Q: What does r²SCAN give for Ti$_{3}$MoAl$_{2}$ (Cmmm)?
A: The DOS within ~0.4 eV of E$_{F}$ is 0.567 states/eV per atom.

Q: What does optB88-vdW give for monoclinic Ti₄WNbSi₂C₈ (Pm)?
A: The DOS within ~0.4 eV of E$_{F}$ is 0.334 states/eV per atom.

Task: estimate the HSE06 result for neutral antimony on the indium site in ordered In$_{0.5}$Al$_{0.5}$P$_{0.5}$Sb$_{0.5}$ (P3m1) (36-atom simulation cell).
Answer: DOS within ~0.4 eV of E$_{F}$ 0.062 states/eV per atom

Task: estimate the HSE06 result for Rh$_{6}$In$_{3}$B$_{2}$Sn$_{2}$ (P$\bar{6}$2m).
Answer: DOS within ~0.4 eV of E$_{F}$ 0.272 states/eV per atom

Q: What does r2SCAN+SOC give for Ba4Sr4Ca5 (P-1)?
A: The DOS within ~0.4 eV of E$_{F}$ is 1.389 states/eV per atom.

Task: estimate the GGA-PBEsol result for zinc on the indium site in ordered PdIn$_{0.75}$Al$_{0.25}$ (R3) (1-in-12 replacement).
Answer: DOS within ~0.4 eV of E$_{F}$ 0.346 states/eV per atom

Q: What does v2-sregTM give for Mg$_{2}$Au (Pnma)?
A: The DOS within ~0.4 eV of E$_{F}$ is 0.332 states/eV per atom.

Q: What does rev-vdW-DF2 give for lutetium on the yttrium site in YCuP (I4$_{1}$md) (1-in-10 replacement)?
A: The DOS within ~0.4 eV of E$_{F}$ is 0.410 states/eV per atom.

Task: estimate the SCAN+rVV10 result for Ag3In5Sn (Cm).
Answer: DOS within ~0.4 eV of E$_{F}$ 0.377 states/eV per atom

Q: What does GGA-PBEsol give for BaAg$_{2}$VS$_{4}$ (I222)?
A: The DOS within ~0.4 eV of E$_{F}$ is 0.331 states/eV per atom, the spin polarisation near the Fermi level is 87.48 % and the largest local magnetic moment (spin contribution) is 0.962 μ_B.

Task: estimate the GGA-PBEsol result for Li$_{3}$Au$_{8}$ (C2/m).
Answer: DOS within ~0.4 eV of E$_{F}$ 0.258 states/eV per atom

Q: What does r2SCAN+rVV10 give for neutral germanium on the nickel site in LaNiRuGe$_{2}$ (I$\bar{4}$m2) (25-atom simulation cell)?
A: The DOS within ~0.4 eV of E$_{F}$ is 0.624 states/eV per atom.

Task: estimate the GGA-PBEsol result for Au substituting for Pt in Pt2Te3 (R-3c) (1 in 12).
Answer: DOS within ~0.4 eV of E$_{F}$ 0.466 states/eV per atom

Task: estimate the HSE06 result for a neutral niobium interstitial in Nb$_{3}$SnS$_{6}$ (P6$_{3}$22) (40-atom simulation cell).
Answer: DOS within ~0.4 eV of E$_{F}$ 0.251 states/eV per atom

Q: What does HSE06 give for nickel on the gold site in Au$_{2}$Ag$_{7}$ (P$\bar{3}$1m) (25% Ni doping)?
A: The DOS within ~0.4 eV of E$_{F}$ is 0.261 states/eV per atom.

Q: What does GGA-PBEsol give for boron on the carbon site in Zr$_{3}$V$_{3}$C (Fd$\bar{3}$m) (1-in-4 replacement)?
A: The DOS within ~0.4 eV of E$_{F}$ is 1.234 states/eV per atom.

Task: estimate the GGA-PBEsol result for neutral platinum on the aluminum site in Pt$_{3}$NiCuAl$_{3}$ (R3) (32-atom simulation cell).
Answer: DOS within ~0.4 eV of E$_{F}$ 0.410 states/eV per atom

Task: estimate the GGA-PBEsol result for manganese on the platinum site in PtNiCu$_{2}$Al$_{6}$ (Cm) (1-in-4 replacement).
Answer: DOS within ~0.4 eV of E$_{F}$ 0.258 states/eV per atom

Task: estimate the HSE06 result for Cd substituting for Al in Nb2Mo2AlC3 (P63/mmc) (25% Cd).
Answer: DOS within ~0.4 eV of E$_{F}$ 0.331 states/eV per atom

Q: What does r2SCAN-L give for a neutral rhodium vacancy defect in TiRhAs (P31m) (27-atom simulation cell)?
A: The DOS within ~0.4 eV of E$_{F}$ is 0.780 states/eV per atom.

Task: estimate the OFR2 result for arsenic on the germanium site in TiMoSiGe (Pmm2) (1-in-8 replacement).
Answer: DOS within ~0.4 eV of E$_{F}$ 0.641 states/eV per atom

Task: estimate the r²SCAN result for neutral zinc on the calcium site in ordered CaMg$_{0.5}$Zn$_{1.5}$ (P6$_{3}$/mmc) (36-atom simulation cell).
Answer: DOS within ~0.4 eV of E$_{F}$ 0.491 states/eV per atom

Q: What does v2-sregTM give for antimony on the germanium site in La$_{3}$GeSe$_{2}$ (C2/m) (1-in-5 replacement)?
A: The DOS within ~0.4 eV of E$_{F}$ is 0.393 states/eV per atom.

Task: estimate the r2SCAN+rVV10 result for germanium on the aluminum site in B2 PdAl (1-in-16 replacement).
Answer: DOS within ~0.4 eV of E$_{F}$ 0.324 states/eV per atom

Q: What does GGA-PBEsol give for a neutral carbon vacancy defect in Hf$_{2}$ZnC (P2$_{1}$/m) (32-atom simulation cell)?
A: The DOS within ~0.4 eV of E$_{F}$ is 0.490 states/eV per atom.

Task: estimate the HSE06 result for neutral platinum on the gold site in PtAu$_{2}$ (I4/mmm) (27-atom simulation cell).
Answer: DOS within ~0.4 eV of E$_{F}$ 0.327 states/eV per atom

Q: What does GGA-PBEsol give for silver on the nickel site in CuAu-type NiPt (12.5% Ag doping)?
A: The DOS within ~0.4 eV of E$_{F}$ is 1.444 states/eV per atom, the spin polarisation near the Fermi level is -33.52 %, the total spin magnetic moment of the cell is 7.237 μ_B and the largest local magnetic moment (spin contribution) is 0.741 μ_B.

Task: estimate the GGA-PBEsol result for Fe$_{3}$Pt$_{2}$Ni$_{5}$ (P4/mmm).
Answer: DOS within ~0.4 eV of E$_{F}$ 1.138 states/eV per atom, spin polarisation near the Fermi level -37.64 % and largest local magnetic moment (spin contribution) 2.741 μ_B

Task: estimate the HSE06 result for Zr$_{6}$RuSe$_{2}$ (P$\bar{6}$2m).
Answer: DOS within ~0.4 eV of E$_{F}$ 0.556 states/eV per atom, isotropic shear modulus μ (Hill approximation) 67.11 GPa, isotropic Young's modulus in the Voigt–Reuss–Hill (VRH) scheme 171.8 GPa, elastic tensor component C$_{11}$ 208.6 GPa, elastic tensor component C$_{12}$ 81.29 GPa and elastic tensor component C$_{13}$ 98.51 GPa

Task: estimate the r2SCAN+SOC result for hafnium on the tin site in Ba$_{2}$ScSnO$_{6}$ (Fm$\bar{3}$m) (1-in-4 replacement).
Answer: DOS within ~0.4 eV of E$_{F}$ 0.721 states/eV per atom

Q: What does SCAN+rVV10 give for Ta$_{2}$Nb$_{5}$Rh (I4/mmm)?
A: The DOS within ~0.4 eV of E$_{F}$ is 0.792 states/eV per atom.

Q: What does optPBE-vdW give for Y$_{8}$PTe$_{4}$Se$_{3}$ (R$\bar{3}$m)?
A: The DOS within ~0.4 eV of E$_{F}$ is 0.431 states/eV per atom.